Calculated properties

| Crystal | Symmetry | Case | Method | Result |
|---|---|---|---|---|
| MnVO4 | Imma | - | r2SCAN+U | formation energy per atom -2.2 eV atom⁻¹ |
| pyrite-type GeN2 | Pa-3 | (100) surface | r2SCAN | specific surface energy 1.9 J/m² |